DFT results

## ordered Cs0.2K0.8Br [I4/mmm]
r2SCAN meta-GGA results
calculated band gap: 4.8 eV

## Na6Si2O6(O2) [P1], compare: mixture
RPBE results
V_0 (RPBE): 13.79 Å^3/atom
energy of formation E_f at the RPBE level: -1.852 eV atom⁻¹

## CoKS2 [I-42d]
r2SCAN meta-GGA results
density: 3.02 g/cm^3
formation energy ΔE_cp relative to the most competing phases: 49 meV atom⁻¹
cohesive energy E_c: 3.67 eV atom⁻¹
electronic DOS g(E_F): 0.07 per eV per atom

## Lu3CsO5 [Pnma]
r2SCANh results
volume: 17 Å^3/atom

## Ba3Ni2FeO8 [P21/m]
r2SCAN+U results
remark: the magnetic order is undecided
maximum local moment m_max: 3.24 Bohr magnetons
spontaneous magnetization: 0.12 T
magnitude of the spin polarization at the Fermi level: 100 %
E(lowest non-FM order) − E(FM): -41 meV per magnetic atom

## ZrAg2Cs2Te4 [C222]
DFT (PBE) results
formation energy: -0.8 eV atom⁻¹

## TiK2P2 [P-4m2]
r2SCAN meta-GGA results
formation energy: -0.6 eV atom⁻¹

## LaCu6Si2 [Cmcm], no spin
r2SCAN meta-GGA results
volume: 15 Å^3/atom